1. CoAuAgSn2 (P3m1): SevenNet-0 (machine-learned potential) (remark: doubtful: it relaxed to a cell whose proportions differ from the given one's by over 8%) enthalpy of formation 0.06 eV per atom
2. γ′-Pt3Al, Sn_{Al} defect, 1 in 8: HSE12 electronic DOS in a window of about ±0.4 eV centered on the Fermi energy 0.438 states/eV per atom
3. InGa4AsSb4 (R3m): DFT (PBEsol) lowest ω_opt(Γ) (< 0 if imaginary) 28.28 cm⁻¹
4. MgPtAs (F-43m), neutral Mg vacancy, 48-atom cell: DFT (r2SCAN) mean radial shift ⟨Δr⟩ of the defect's first neighbours (negative if inward) -0.800 Å, maximum host-atom displacement Δr_max 0.800 Å
5. Mg3Cd3Zn2Se8 (P-4), neutral Vac_{Cd} defect (site 2 of 2), 32-atom cell: DFT (LDA) (remark: doubtful: the moment doesn't fit the electron count, so bands are partly filled on this k-mesh) calculated largest eigenvalue gap in the neighborhood of the Fermi level 1.023 eV, calculated HOMO-LUMO gap 0.000 eV
6. CaLa3Se4 (Cmmm), neutral Vac_{Se} defect (next to 1 Ca and 5 La), 32-atom cell: DFT (r2SCAN) electronic DOS in a window of about ±0.4 eV centered on the Fermi energy 0.526 states/eV per atom
7. Ba5Pt2In (Fmmm), neutral Vac_{Ba} defect (14-fold site), 32-atom cell, from the pure elements: hybrid DFT (HSE06) (remark: doubtful: it includes the strain energy of another functional's geometry) formation enthalpy 0.25 eV
8. PtAg5 (10-10) surface (P-62m), 4.3 Å film: DFT (LDA) (remark: doubtful) E_vac − EF 4.70 eV
9. Ni2Cu3Al5 (Cm): DFT (PBEsol) electronic DOS in a window of about ±0.4 eV centered on the Fermi energy 0.293 states/eV per atom
10. LaY14Zr (P4/mmm), neutral La_{Y} defect (site 3 of 5), 32-atom cell: DFT (r2SCAN) mean radial shift ⟨Δr⟩ of the defect's first neighbours (negative if inward) 0.011 Å, maximum host-atom displacement Δr_max 0.018 Å
11. CaMgP2Se6 (R3), two-dimensional structure, 3 layers: MACE-MPA-0+D3(BJ) (machine-learned potential) cleaving energy 0.30 J/m²
12. Ti6Al2O (0001) surface (P-3m1), 9.3 Å film: vdW-DF-C09 E_vac − EF 4.15 eV
13. Ta3RhCo8 (P2/m), vanadium substitutional on Ta (next to 12 Co), 1 in 6: optPBE-vdW (remark: doubtful: it includes the strain energy of another functional's geometry) substitution energy E_sub 0.48 eV
14. Ru3PtNi3Ge4 (P3m1), neutral O interstitial, 33-atom cell: DFT (PBEsol) electronic DOS in a window of about ±0.4 eV centered on the Fermi energy 0.659 states/eV per atom
15. MnFeSn4 (100) surface (I422), 12.9 Å film: PBEsol+DMFT largest screened d-shell local moment in the paramagnetic phase 3.289 μ_B, largest equal-time local magnetic moment of any d shell 3.473 μ_B
16. CoPt4 (R-3m): DFT (r2SCAN) polycrystalline transverse sound velocity 1.998 km/s, elastic-constant Debye temperature TD 274.1 K
17. SrGa2Al6 (P4/mmm), Ni_{Al} defect (site 2 of 3), 1 in 24: DFT (PBEsol) (remark: doubtful) electronic DOS in a window of about ±0.4 eV centered on the Fermi energy 0.399 states/eV per atom
18. Sc5Ir4Ga (P4/mmm), neutral Ga_{Ir} defect (site 1 of 2), 40-atom cell: DFT (PBEsol) mean radial shift ⟨Δr⟩ of the defect's first neighbours (negative if inward) 0.026 Å, maximum host-atom displacement Δr_max 0.029 Å
19. Hf2Nb2VC5 (R-3m), neutral Va_{V} defect, 40-atom cell, from the pure elements: mBEEF (remark: doubtful: it includes the strain energy of another functional's geometry) formation enthalpy 4.71 eV
20. AuAg14Bi (Amm2), neutral Vac_{Ag} defect (site 1 of 7), 32-atom cell, from the pure elements: BLYP (remark: doubtful: it includes the strain energy of another functional's geometry) formation enthalpy 0.18 eV
21. Rb2KMnF6 (I4/m): DFT (r2SCAN) calculated largest eigenvalue gap in the neighborhood of the Fermi level 1.660 eV, calculated HOMO-LUMO gap 1.304 eV
22. TaPd2Cu (I4/mmm), neutral Cu-on-Pd antisite, 32-atom cell, from the pure elements: TM (remark: doubtful: it includes the strain energy of another functional's geometry) formation enthalpy 1.28 eV
23. Be2Zn3S3Se2 (R3m), neutral Vac_{Zn} defect (next to 3 S and 1 Se), 70-atom cell: optB88-vdW (remark: doubtful: the moment doesn't fit the electron count, so bands are partly filled on this k-mesh) net magnetic moment of the simulation cell (spin only) 1.001 μ_B, maximum atom-resolved spin moment 0.076 μ_B
24. MgAg2Cu, thin (110)-oriented layer, about 11 Å thick, with Au for the outermost Ag: DFT (r2SCAN) E_vac − EF 4.30 eV
25. LaFe (11-20) surface (R-3m), 7.9 Å film: HSEsol electronic DOS in a window of about ±0.2 eV centered on the Fermi energy 0.731 states/eV per atom, spin polarization near EF -32.91 %
26. 2H-barium nickel trioxide, Ir_{Ni} defect, 1 in 6: mBJ net magnetic moment of the simulation cell (spin only) 1 μ_B, maximum atom-resolved spin moment 0.836 μ_B
27. Cs4Ca4AsPSb2 (I4mm): DFT (PBEsol) (remark: doubtful) hole effective mass (harmonic mean over directions) 1.617 m₀
28. Ag2TaNbO6 (P4/mmm): DD-r²SCANH+SOC calculated band gap 3.33 eV
29. Hf2TiGeO8 (Pmmm), neutral Vac_{O} defect (next to 1 Hf and 2 Ti), 36-atom cell: mBEEF (remark: doubtful) net magnetic moment of the simulation cell (spin only) 0.444 μ_B, maximum atom-resolved spin moment 0.502 μ_B
30. Hf2Zr7 (P-62m), Ti_{Hf} defect, 1 in 6: r²SCAN+SOC substitution energy E_sub 0.07 eV
31. TmHg (110) surface (Pm-3m), 5.2 Å film: optPBE-vdW (remark: doubtful: it includes the strain energy of another functional's geometry) surface energy per unit area 0.82 J/m²
32. PdNiSn4 (P4/mmm): DFT (r2SCAN) electronic DOS in a window of about ±0.4 eV centered on the Fermi energy 0.403 states/eV per atom